DFT-r2SCAN predicts that monoclinic Pb$_2$(SeO$_4$)F$_2$ (C2/c) has an elastic tensor component C$_{11}$ of 87.9 GPa, an elastic tensor component C$_{12}$ of 59.3 GPa, an elastic tensor component C$_{13}$ of 51.3 GPa, an elastic tensor component C$_{22}$ of 84.0 GPa, an elastic tensor component C$_{23}$ of 45.9 GPa and an elastic tensor component C$_{33}$ of 97.1 GPa.

DFT-r2SCAN gives tetragonal La$_2$TiRh$_4$P$_3$ (P$\bar{4}$m2) an elastic tensor component C$_{11}$ of 221 GPa, an elastic tensor component C$_{12}$ of 117 GPa, an elastic tensor component C$_{13}$ of 133 GPa, an elastic tensor component C$_{33}$ of 202 GPa, an elastic tensor component C$_{44}$ of 67.8 GPa and an elastic tensor component C$_{66}$ of 86.1 GPa.